Relaxed structures from a DFT study of an O vacancy holding one H in amorphous Sn-Zn oxide (Sn:Zn = 1:1)

They can include metastable forms and reference structures, such as a clean host or a free molecule. Learned potentials proposed many of the starting structures, and made any amorphous part.

A periodic cell (HO92Sn31Zn31, charge +1), relaxed in HSE06:
155
Lattice="12.3916 0 0 0 12.3916 0 0 0 12.3916" pbc="T T T"
O 8.868 4.637 0.029
Zn 2.218 12.07 0.001
O 2.223 5.33 0.337
O 12.209 6.945 0.355
Zn 4.196 5.424 0.606
O 3.817 10.98 0.586
Sn 7.854 12.03 0.681
O 5.775 8.847 0.763
Sn 12.103 2.685 0.901
O 8.544 10.084 0.858
O 7.619 1.775 0.986
Zn 0.91 9.536 0.974
O 0.741 11.469 0.988
O 1.697 2.221 1.124
O 10.219 2.249 1.225
Zn 5.862 2.659 1.202
O 7.476 7.057 1.362
O 2.602 8.611 1.561
O 10.117 6.031 1.839
Zn 10.211 10.024 1.786
O 6.335 11.67 1.834
O 4.457 1.438 1.856
O 6.373 4.426 1.942
Sn 8.209 5.235 1.883
Zn 1.599 4.795 2.127
O 11.871 9.029 2.244
O 4.421 6.468 2.3
Sn 4.469 11.798 2.287
O 8.95 12.263 2.44
Zn 11.766 6.975 2.469
O 12.276 3.772 2.617
Sn 6.036 7.888 2.62
Sn 8.884 1.876 2.732
Zn 0.783 12.066 2.725
Sn 2.82 1.956 2.959
O 2.708 12.264 3.036
O 3.092 3.928 3.09
O 1.235 6.452 3.061
O 8.733 3.849 3.24
O 7.12 9.439 3.245
Sn 2.86 7.629 3.29
Zn 5.288 5.024 3.484
O 4.477 8.731 3.584
Zn 7.112 11.783 3.658
O 0.986 1.545 3.83
O 7.104 1.483 3.785
O 10.107 10.083 3.827
O 10.391 1.604 4.111
O 6.548 6.494 4.071
H 8.891 7.649 4.219
O 5.093 11.375 4.197
O 12.237 11.41 4.229
Sn 11.999 9.374 4.297
Sn 11.991 2.908 4.478
O 11.669 7.336 4.55
O 1.638 8.973 4.47
Zn 10.205 12.031 4.575
O 3.891 1.716 4.712
Sn 8.431 9.324 4.716
O 3.053 6.442 5.019
Sn 5.864 2.154 5.149
Zn 3.068 4.36 5.062
Zn 0.882 6.225 5.127
Zn 5.178 9.616 5.119
O 5.109 4.009 5.213
Zn 8.684 4.028 5.163
O 8.124 11.294 5.262
Zn 0.891 0.183 5.423
O 1.036 4.164 5.393
Zn 3.832 12.278 5.389
O 10.667 4.073 5.523
Zn 10.175 6.964 5.652
O 6.785 8.797 5.891
O 8.623 5.819 5.957
Sn 6.943 6.836 6.066
O 2.274 11.482 6.126
O 0.025 1.739 6.292
O 7.453 2.913 6.254
O 9.629 8.812 6.301
O 5.626 0.586 6.423
O 12.206 9.587 6.389
O 3.844 9.021 6.548
Sn 1.836 9.534 6.465
O 10.684 11.872 6.604
O 5.323 6.123 6.889
Sn 3.462 6.878 6.998
O 1.508 7.426 7.037
Zn 7.195 11.701 6.965
Zn 1.442 3.065 7.126
O 2.97 4.81 7.277
Sn 10.678 4.225 7.503
Zn 4.915 4.305 7.507
O 11.072 6.186 7.496
Sn 10.525 10.075 7.529
O 9.825 2.363 7.618
Sn 11.217 0.975 7.758
O 2.868 1.891 7.907
Zn 4.768 1.188 8.042
O 7.502 7.241 8.075
Sn 7.844 2.561 8.204
O 8.621 10.735 8.159
O 6.093 10.206 8.269
O 12.264 3.56 8.445
O 8.748 4.523 8.38
Zn 9.364 6.65 8.383
O 2.187 9.823 8.441
O 7.472 0.639 8.523
O 5.817 2.9 8.6
Zn 0.264 6.885 8.552
Sn 4.168 9.884 8.678
O 4.207 7.766 8.774
O 9.734 8.479 8.894
Sn 7.644 9.061 8.883
O 0.326 0.764 9.001
O 3.989 12.016 8.979
O 11.523 10.415 9.248
Zn 2.549 4.466 9.305
O 10.235 0.318 9.447
Sn 2.293 0.82 9.531
O 4.383 5.054 9.491
O 1.373 5.883 9.839
Zn 1.074 9.669 9.986
Sn 8.374 11.968 9.976
Sn 5.29 6.728 10.092
O 12.253 7.998 10.155
O 8.258 2.748 10.303
O 2.005 2.854 10.311
O 10.125 5.726 10.276
Zn 0.067 3.199 10.367
Zn 5.414 3.672 10.44
Sn 8.457 4.707 10.436
O 6.773 8.056 10.534
O 6.636 5.297 10.63
Sn 10.572 9.027 10.638
O 8.477 9.962 10.598
O 1.332 11.61 10.638
O 4.412 9.9 10.664
Sn 11.721 12.114 10.751
Zn 4.845 11.826 11.036
O 3.407 0.825 11.285
O 6.754 12.04 11.277
O 11.997 1.552 11.565
Sn 1.418 6.767 11.587
O 1.932 8.733 11.577
O 9.268 0.169 11.722
O 4.159 7.027 11.703
O 9.551 7.783 11.898
O 11.229 10.453 11.856
Zn 9.086 2.13 12.017
Zn 2.975 2.655 12.05
O 11.805 4.199 11.988
O 4.678 3.593 12.209
Sn 10.602 5.887 12.268
Sn 7.676 8.57 12.309
Sn 3.879 8.985 12.383
